First-principles data

CaAs3 (space group C2/m) by r²SCAN => volumetric mass density 4.699 g/cm^3, average nearest-neighbor distance ⟨d_NN⟩ 2.580 Å, a 9.097 Å, b-axis lattice constant 7.625 Å, c-axis lattice parameter 5.836 Å, lattice angle β of the conventional cell 112.4 ° [experiment: CaAs3 (CaP3 type, P-1): density = 4.78 g/cm³ (X-ray density, X-ray diffraction)]
Rb2MgI3Cl (space group Immm) by r²SCAN => volumetric mass density 3.727 g/cm^3, average nearest-neighbor distance ⟨d_NN⟩ 3.029 Å, a 4.995 Å, b-axis lattice constant 5.827 Å, c-axis lattice parameter 18.72 Å, average I nearest-neighbor distance 2.958 Å
SrCaAl (space group P4/nmm) by r²SCAN => volumetric mass density 2.381 g/cm^3, average nearest-neighbor distance ⟨d_NN⟩ 3.326 Å, a 4.967 Å, c-axis lattice parameter 8.747 Å, mean Al-site bond distance (CN = 9) 3.464 Å
TaNb2Sb3 (space group I41md) by r²SCAN => volumetric mass density 9.548 g/cm^3, average nearest-neighbor distance ⟨d_NN⟩ 2.792 Å, a 3.724 Å, c-axis lattice parameter 36.72 Å, mean Sb-site bond distance (CN = 6) 2.804 Å
In4SnGe3Bi4 (space group Cm) by GGA-PBEsol => volumetric mass density 8.787 g/cm^3, average nearest-neighbor distance ⟨d_NN⟩ 3.078 Å, a 9.948 Å, b-axis lattice constant 9.953 Å, c-axis lattice parameter 6.700 Å, lattice angle β of the conventional cell 111.6 °
MgBe2Se2S (space group Cc) by r²SCAN => volumetric mass density 3.402 g/cm^3, average nearest-neighbor distance ⟨d_NN⟩ 2.207 Å, a 6.476 Å, b-axis lattice constant 11.36 Å, c-axis lattice parameter 6.496 Å, lattice angle β of the conventional cell 108.4 °
Au6Cu (space group P4/mmm) by r²SCAN => volumetric mass density 16.35 g/cm^3, average nearest-neighbor distance ⟨d_NN⟩ 2.803 Å, a 3.967 Å, c-axis lattice parameter 8.037 Å, mean Cu-site bond distance (CN = 12) 2.832 Å
In2Sb2SeSTe4 (space group Cm) by r2SCAN+D3(BJ) => volumetric mass density 6.058 g/cm^3, average nearest-neighbor distance ⟨d_NN⟩ 2.793 Å, a 19.99 Å, b-axis lattice constant 4.120 Å, c-axis lattice parameter 7.325 Å, lattice angle β of the conventional cell 95.91 °
CrTaF6 (space group Fm-3m) by r²SCAN => volumetric mass density 4.057 g/cm^3, average nearest-neighbor distance ⟨d_NN⟩ 1.974 Å, a 8.282 Å, mean Cr-site bond distance (CN = 6) 2.199 Å
NbSi5C4Ge2 (space group P3m1) by r²SCAN => volumetric mass density 4.311 g/cm^3, average nearest-neighbor distance ⟨d_NN⟩ 1.977 Å, a 3.261 Å, c-axis lattice parameter 17.84 Å, mean Nb-site bond distance (CN = 3) 2.094 Å
ZnAlBiTe (space group R3m) by r²SCAN => volumetric mass density 5.848 g/cm^3, average nearest-neighbor distance ⟨d_NN⟩ 2.686 Å, a 4.421 Å, c-axis lattice parameter 21.59 Å, mean Bi-site bond distance (CN = 4) 2.710 Å
IrGa (space group P63/mmc) by r²SCAN (remark: doubtful: two programs disagree under PBEsol) => volumetric mass density 13.66 g/cm^3